r2SCAN+rVV10 gives a-Se59Te27As14 (remark: a learned potential made the glass; this method failed its lab check; its conductivities tend to be low) an Allen–Feldman (AF) thermal conductivity at T = 300 K of 0.138 W/m·K and a D_th at 300 K of 0.110 mm²/s.
r2SCAN+rVV10 gives a-Si0.62B0.17Y0.11Al0.1O1.32N0.33 (remark: a learned potential made the glass) a mean Born effective charge of aluminum of 2.76 e, a mean Born effective charge of boron of 2.08 e, a mean Born effective charge of nitrogen of -2.06 e, a mean Born effective charge of oxygen of -1.79 e, a mean Born effective charge of silicon of 3.23 e and a mean Born effective charge of yttrium of 3.62 e.
r2SCAN+rVV10 predicts that amorphous Hf90Al5La5 oxynitride with 50% N (remark: a learned potential made the glass) has a density ρ of 9.61 g/cm³.
r2SCAN+rVV10 gives a-N55Si45 (2.714 g/cm3) (remark: a learned potential made the glass) a mean Born effective charge of nitrogen of -2.51 e and a mean Born effective charge of silicon of 3.08 e.